DFT results

* orthorhombic Ca2Se4Sn(010) (space group Pbam, no. 55), film thickness 17.5 Å: PBEsol ionization energy 5.17 eV
* In3Te2, film with its surfaces parallel to the (11-20) planes, approximately 9 Å thick, with Sc on the outermost In sites: PBEsol ionization energy 4.17 eV
* CsMnBr3 (space group P63/mmc), (10-10) surface, 6.5 Å film: HSE06 (remark: not the ground state) ionization energy 5.89 eV
* monoclinic S3SbY(010) (space group P21/m, no. 11), film thickness 10.1 Å: HISS ionization energy 5.62 eV
* cubic BaGeMg(110) (space group P213, no. 198), film thickness 15.3 Å: PBEsol ionization energy 2.59 eV
* O3Rh2(II), (100)-oriented surface, film thickness 7.2 Å: PBEsol ionization energy 4.69 eV
* rhombohedral Cl2CoO8 (space group R-3, no. 148), atomically thin sheet, thickness of 2 layers: HSE06 ionization energy 9.32 eV
* SnZnSeTe, neutral Sn-on-Zn antisite in a sheet, 36-atom cell: SOGGA (remark: doubtful) ionization energy 5.34 eV
* tetragonal GdRbTe4(100) (space group P4/nbm, no. 125), film thickness 13.5 Å: HSE06 ionization energy 4.87 eV
* orthorhombic AgHfInS3(110) (space group Cmcm, no. 63), film thickness 10.5 Å: r²SCAN ionization energy 5.38 eV
* beta-Cl3CrRb(100), film thickness 12.0 Å: r2SCAN+rVV10 (remark: not the ground state) ionization energy 3.75 eV
* cubic AuGeLaSr(110) (space group F-43m, no. 216), film thickness 10.6 Å: r²SCAN ionization energy 2.86 eV